Computed values

Task: estimate the r2SCAN+U result for NpIn$_{2}$RbBr$_{6}$ (No. 146).
Answer: volume per atom 41 Å^3/atom

Task: estimate the r2SCAN+rVV10 result for Nb$_{2}$Cs$_{3}$Br$_{9}$ (No. 194).
Answer: effective mass of holes in the a–b plane 2.6 m_e

Task: estimate the r2SCAN+rVV10 result for SrCd2Br6 (C2/m).
Answer: volume per atom 34 Å^3/atom

Task: estimate the r²SCAN result for Cu$_{2}$Te$_{2}$O$_{5}$Br$_{2}$ (No. 81).
Answer: density-of-states mass of conduction electrons 11 m_e, N$_{c}$ at 300 K 9.1e+20 per cm³, energy distance to the next-lowest conduction band with the same spin orientation 0.00 eV, effective mass of holes 3.4 m_e, hole density-of-states effective mass 3.2 m_e and effective density of states in the valence band at 300 K 1.5e+20 per cm³

Task: estimate the r2SCAN+rVV10 result for ZrYTe$_{3}$ (No. 12).
Answer: average net Bader charge per Y atom 1.76 e, average net Bader charge per Zr atom 1.69 e and average net Bader charge per Te atom -1.15 e

Q: What does r²SCAN give for EuLiF$_{3}$ (No. 221)?
A: The saturation magnetisation μ_0M_s is 1.46 T.

Task: estimate the r2SCAN+rVV10 result for C9H7BrCl3N3 (P21).
Answer: effective mass of electrons 2.60 m_e

Q: What does r2SCAN+rVV10 give for C$_{12}$H$_{14}$O$_{4}$S (No. 4)?
A: The E above hull is 191 meV per atom, the cohesive energy is 4.79 eV/atom and the D$_{calc}$ is 1.47 g/cc.

Q: What does r²SCAN give for Sc$_{6}$Ge$_{2}$BiSe$_{3}$ (No. 12)?
A: The Sc–Ge nearest-neighbor distance is 2.69 Å, the Sc–Se nearest-neighbor distance is 2.72 Å and the Sc–Bi nearest-neighbor distance is 2.88 Å.

Q: What does r2SCAN+rVV10 give for CrPdRb$_{2}$S$_{4}$ (No. 70)?
A: The average net Bader charge per Rb atom is 0.82 e, the average net Bader charge per Pd atom is 0.18 e, the average net Bader charge per Cr atom is 1.29 e and the average net Bader charge per S atom is -0.78 e.

Q: What does r2SCAN shifted to the HSE06 gap give for SrBON (No. 14)?
A: The refractive index at 9° from [001] at a wavelength of 589 nm is 1.83, the n (λ = 589 nm, E nearly ⊥ bc) is 1.92 and the index of refraction along b at a wavelength of 589 nm is 1.93.

Task: estimate the r2SCAN + SOC result for LaYb4O(BO3)3 (Cm).
Answer: r2SCAN E$_{g}$ w/ SOC 0.00 eV

Task: estimate the r²SCAN result for Al$_{7}$Cu$_{2}$Y$_{2}$La (No. 166).
Answer: (ρλ)_max (worst transport axis) 23.5 ×10⁻¹⁶ Ω m²

Task: estimate the r²SCAN result for CdHgLi$_{2}$F$_{6}$ (No. 8).
Answer: effective mass of electrons 0.51 m_e

Q: What does r²SCAN give for YMn6Al6 (Imm2)?
A: The elastic constant C$_{44}$ is 76.8 GPa, the elastic constant C$_{55}$ is 73.8 GPa and the elastic constant C$_{66}$ is 71.2 GPa.

Task: estimate the r2SCAN+U result for NpCdLi$_{2}$F$_{8}$ (No. 82).
Answer: Li–F nearest-neighbor distance 1.90 Å, Np–F nearest-neighbor distance 2.26 Å and Cd–F nearest-neighbor distance 2.32 Å